Calculated properties

Within MS-PBEl, a neutral vacant Sn site (Va_Sn) (site 2 of 3) in Sr₂Zn₅Sn₃ (P4mm, tetragonal) (30-atom host supercell, chemical potentials taken from the elemental phases) (remark: doubtful: it includes the strain energy of another functional's geometry) is found to have a defect formation enthalpy ΔHf of 1.04 eV.
Within LDA, a neutral H interstitial in La2ScZn (P4mm) (32-atom cell, from the pure elements) (remark: doubtful: it includes the strain energy of another functional's geometry) is found to have a defect formation enthalpy ΔHf of -1.06 eV.
Within GGA-PBEsol, a neutral vacant Sn site (Va_Sn) in Ba₃Au₉Sn₂ (C2/m, monoclinic) (28-atom host supercell, chemical potentials taken from the elemental phases) is found to have a defect formation enthalpy ΔHf of 1.33 eV.
Within MACE-MPA-0 (machine-learned potential), a neutral He interstitial in Y3Si2 (P4/mbm) (30-atom cell, Y-rich) is found to have a defect formation enthalpy ΔHf of 0.39 eV.
A neutral Al interstitial (Alᵢ) in Al₈PAs₅Sb₂ (Pm, monoclinic) (48-atom host supercell, chemical potentials taken from the elemental phases) was studied in HSE (remark: doubtful: it includes the strain energy of another functional's geometry), where its defect formation enthalpy ΔHf equals 3.31 eV.
A neutral O vacancy (next to 1 Hf and 2 Sn) in HfSnO4 (I-4m2) (30-atom cell, from the pure elements) was studied in GGA-PBEsol, where its defect formation enthalpy ΔHf equals 4.41 eV.
Within GGA-PBEsol, neutral antisite Al on the Cu sublattice (Al_Cu) in TaCuAl₂ (P4/mmm, tetragonal) (32-atom host supercell, chemical potentials taken from the elemental phases) is found to have a defect formation enthalpy ΔHf of 0.17 eV.
Within GGA-PBEsol, a neutral Sb vacancy (8-fold site) in Ba7Sb4O (C2/m) (36-atom cell, from the pure elements) is found to have a defect formation enthalpy ΔHf of 3.33 eV.
Within r²SCAN, a neutral vacant Co site (Va_Co) (12-fold site) in Co₇P₄ (P6̄m2, hexagonal) (supercell size: 33 atoms, chemical potential limit: Co-rich) (remark: doubtful: it includes the strain energy of another functional's geometry) is found to have a defect formation enthalpy ΔHf of -1.22 eV.
A neutral C interstitial defect (Cᵢ) in Pt₆Zn₈Al (R3̄, rhombohedral) (30-atom host supercell, chemical potentials taken from the elemental phases) was studied in HSE (remark: doubtful: it includes the strain energy of another functional's geometry), where its defect formation enthalpy ΔHf equals 3.08 eV.
Within PET-OMat-S (machine-learned potential), neutral antisite P on the Ga sublattice (P_Ga) (site 2 of 2) in Ga₃AlP₂As₂ (Cmm2, orthorhombic) (32-atom host supercell, chemical potentials taken from the elemental phases) is found to have a defect formation enthalpy ΔHf of 2.41 eV.
Within r²SCAN, a neutral Si vacancy (site 1 of 2) in Ge2Si (P21) (24-atom cell, Si-rich) is found to have a defect formation enthalpy ΔHf of 2.51 eV.
A neutral S vacancy (site 5 of 6) in Sn5S6Se4 (P3m1) (45-atom cell, from the pure elements) was studied in MACE-MPA-0+D3(BJ) (machine-learned potential), where its defect formation enthalpy ΔHf equals 1.65 eV.
Within r²SCAN, a neutral Cu-on-Y antisite in Y2Ni3Cu (P63/mmc) (36-atom cell, from the pure elements) is found to have a defect formation enthalpy ΔHf of 0.41 eV.
A neutral vacant S site (Va_S) (4-fold site) in MgTa₂S₄ (Imm2, orthorhombic) (35-atom host supercell, chemical potentials taken from the elemental phases) was studied in rev-vdW-DF2 (remark: doubtful: it includes the strain energy of another functional's geometry), where its defect formation enthalpy ΔHf equals 3.81 eV.
Within r2SCAN+SOC, a neutral Ru vacancy in K2NbRuO6 (Fm-3m) (40-atom cell, from the pure elements) (remark: doubtful: it includes the strain energy of another functional's geometry) is found to have a defect formation enthalpy ΔHf of 9.73 eV.
Within HSE, a neutral O interstitial in Ga4Al4NP7 (Cm) (32-atom cell, from the pure elements) (remark: doubtful: it includes the strain energy of another functional's geometry) is found to have a defect formation enthalpy ΔHf of -2.10 eV.
A neutral vacant Mg site (Va_Mg) (next to 1 Ca, 12 Mg and 1 Pd) in CaMg₁₁Pd (C2/m, monoclinic) (52-atom host supercell, chemical potentials taken from the elemental phases) was studied in r²SCAN, where its defect formation enthalpy ΔHf equals 0.97 eV.
A neutral La vacancy in LaPt3Al2 (Cmcm) (24-atom cell, from the pure elements) was studied in HSE (remark: doubtful: it includes the strain energy of another functional's geometry), where its defect formation enthalpy ΔHf equals 4.92 eV.
Within r²SCAN, a neutral vacant Cd site (Va_Cd) (site 2 of 3) in Cd₃Hg₃SeTe₅ (P3m1, trigonal) (36-atom host supercell, chemical potentials taken from the elemental phases) is found to have a defect formation enthalpy ΔHf of 2.77 eV.
Within GGA-PBEsol, a neutral vacant Ti site (Va_Ti) in Ti₂WGe₂ (P4/mbm, tetragonal) (30-atom host supercell, chemical potentials taken from the elemental phases) is found to have a defect formation enthalpy ΔHf of 2.86 eV.
Within BEEF-vdW, a neutral Al-on-Fe antisite (next to 8 Fe) in Fe3Al (Fm-3m) (32-atom cell, Al-rich) (remark: doubtful: it includes the strain energy of another functional's geometry) is found to have a defect formation enthalpy ΔHf of -0.39 eV.
Within r²SCAN, a neutral Ti vacancy (site 4 of 4) in ZrTi4VN6 (P1) (36-atom cell, from the pure elements) is found to have a defect formation enthalpy ΔHf of 2.43 eV.
Within WC, a neutral vacant Te site (Va_Te) (next to 1 Cd, 1 Hg and 2 Zn) in CdHgZn₂Te₄ (Amm2, orthorhombic) (32-atom host supercell, chemical potentials taken from the elemental phases) (remark: doubtful: it includes the strain energy of another functional's geometry) is found to have a defect formation enthalpy ΔHf of 3.01 eV.
Within PET-OMAD-S (machine-learned potential), a neutral Nb vacancy (site 1 of 2) in PtTiNb2S8 (P3m1) (36-atom cell, from the pure elements) (remark: doubtful: it includes the strain energy of another functional's geometry) is found to have a defect formation enthalpy ΔHf of 5.22 eV.
Within GGA-PBEsol, neutral antisite Mo on the Ni sublattice (Mo_Ni) in MoFeRhNi (I4̄m2, tetragonal) (36-atom host supercell, chemical potentials taken from the elemental phases) is found to have a defect formation enthalpy ΔHf of 1.09 eV.
A neutral vacant Rb site (Va_Rb) in Rb₂NaNbOF₅ (I4mm, tetragonal) (30-atom host supercell, chemical potentials taken from the elemental phases) was studied in vdW-DF3-opt1 (remark: doubtful: it includes the strain energy of another functional's geometry), where its defect formation enthalpy ΔHf equals 1.34 eV.
Within PET-OMat-S (machine-learned potential), a neutral B interstitial defect (Bᵢ) in Mg₂Cu₃Ge (R3̄m, rhombohedral) (24-atom host supercell, chemical potentials taken from the elemental phases) is found to have a defect formation enthalpy ΔHf of 2.49 eV.
Within r²SCAN, a neutral Ni vacancy (12-fold site) in Ni6In2N (P4/mmm) (36-atom cell, from the pure elements) is found to have a defect formation enthalpy ΔHf of 0.61 eV.
Neutral antisite B on the Al sublattice (B_Al) in AlBNP (Pmc2₁, orthorhombic) (64-atom host supercell, chemical potentials taken from the elemental phases) was studied in GGA-PBEsol (remark: doubtful: the cell isn't fully relaxed), where its defect formation enthalpy ΔHf equals 1.63 eV.
A neutral vacant Ge site (Va_Ge) (9-fold site) in BaRh₆Ge₄ (P6̄m2, hexagonal) (33-atom host supercell, chemical potentials taken from the elemental phases) was studied in SOGGA (remark: doubtful: it includes the strain energy of another functional's geometry), where its defect formation enthalpy ΔHf equals 5.18 eV.
Within r²SCAN, a neutral Mg vacancy (site 1 of 3) in Mg3TiRh4 (P4/mmm) (32-atom cell, from the pure elements) is found to have a defect formation enthalpy ΔHf of 3.60 eV.